alpha-AuTi, bismuth atom occupying a gold lattice site, 1/16 substitution | GGA-PBEsol | substitution energy E_sub: 1.32 eV
MnTi3O8 (Cm) | r²SCAN | ρ: 3.904 g/cm³ | nearest-neighbor distance averaged over all atoms: 1.838 angstrom | lattice parameter a: 12.10 angstrom | length of lattice vector b: 3.730 angstrom | c-axis length: 6.452 angstrom | lattice parameter β (conventional cell): 107.4 deg
BiLi2SbTe4 (P2/m), neutral fluorine at an interstitial site, 32-atom cell, chemical potentials of the pure elements | r²SCAN | energy of formation: -2.40 eV
TiTaO4, (010) film, about 11 Å thick (on the ordered crystal's own axes), with S for the outermost O | r²SCAN | DOS within ~0.2 eV of EF: 0.141 states/eV per atom | spin polarization P close to the Fermi level: 98.83 % | maximum local spin moment: 0.786 μB
Pd9TaCdMg (I4/mmm) | GGA-PBEsol | E_f: -0.45 eV/atom
Al3ZnCo2 (101) surface (P4/mmm), d_slab = 10.9 Å | TASK | calculated bandgap: 0.00 eV
MoScO2 (R-3m) | GGA-PBEsol (remark: without LO-TO splitting) | top zone-centre optical mode: 643 cm^-1
MgAs2 (Pna2_1) | RS-DDH | calculated bandgap: 1.75 eV